Computed values

formula, symmetry, theory, result
ZrTi2NiPd3As4, Pm, r2SCAN, mean Zr Bader volume 13.5 Å3; mean Ti Bader volume 10.6 Å3; mean Ni Bader volume 12.7 Å3; mean Pd Bader volume 18.1 Å3; mean As Bader volume 20.5 Å3
Pd4PtBi2, C2/m, r2SCAN, mean Pd Bader volume 17.8 Å3; mean Pt Bader volume 18.9 Å3; mean Bi Bader volume 20.9 Å3
C16H14N4O2S, P-1, r2SCAN+rVV10, mean C Bader volume 10.0 Å3; mean H Bader volume 6.4 Å3; mean O Bader volume 18.2 Å3; mean N Bader volume 12.1 Å3; mean S Bader volume 5.6 Å3
MgNi2In4, R-3m, r2SCAN, mean Mg Bader volume 8.6 Å3; mean Ni Bader volume 18.3 Å3; mean In Bader volume 25.0 Å3
Y3Sc7Rh4, C2/m, r2SCAN, mean Y Bader volume 18.4 Å3; mean Sc Bader volume 16.3 Å3; mean Rh Bader volume 35.8 Å3
Ca2Pd3CuAl4, P-4m2, r2SCAN, mean Ca Bader volume 14.0 Å3; mean Pd Bader volume 31.9 Å3; mean Cu Bader volume 21.6 Å3; mean Al Bader volume 10.4 Å3
Ag7PdF12, R-3, r2SCAN, mean Ag Bader volume 18.1 Å3; mean Pd Bader volume 10.9 Å3; mean F Bader volume 13.4 Å3
MnRh4AuGa2, P4/mmm, r2SCAN, mean Mn Bader volume 10.0 Å3; mean Rh Bader volume 16.1 Å3; mean Au Bader volume 16.6 Å3; mean Ga Bader volume 11.5 Å3
Cs3La2TbSe6, C2/m, r2SCAN+rVV10, mean Cs Bader volume 38.5 Å3; mean La Bader volume 22.4 Å3; mean Tb Bader volume 17.5 Å3; mean Se Bader volume 39.4 Å3
Cr5MnCo6, Cmmm, r2SCAN, mean Cr Bader volume 10.2 Å3; mean Mn Bader volume 10.6 Å3; mean Co Bader volume 12.5 Å3
Zr2RhZn2In6, P4/mmm, r2SCAN, mean Zr Bader volume 16.9 Å3; mean Rh Bader volume 20.2 Å3; mean Zn Bader volume 18.1 Å3; mean In Bader volume 22.1 Å3
Y3Mg2Ru, Cmmm, r2SCAN, mean Y Bader volume 19.6 Å3; mean Mg Bader volume 25.7 Å3; mean Ru Bader volume 38.9 Å3
Ta6PdAu, Pm-3, r2SCAN, mean Ta Bader volume 16.3 Å3; mean Pd Bader volume 19.9 Å3; mean Au Bader volume 22.1 Å3
La4Ru2Sn, Cc, r2SCAN, mean La Bader volume 25.5 Å3; mean Ru Bader volume 30.2 Å3; mean Sn Bader volume 36.1 Å3
FeSe2, Pa-3, r2SCAN, mean Fe Bader volume 10.5 Å3; mean Se Bader volume 18.8 Å3
CaYCuTe3, Cmcm, r2SCAN+rVV10, mean Ca Bader volume 15.2 Å3; mean Y Bader volume 15.9 Å3; mean Cu Bader volume 16.1 Å3; mean Te Bader volume 40.4 Å3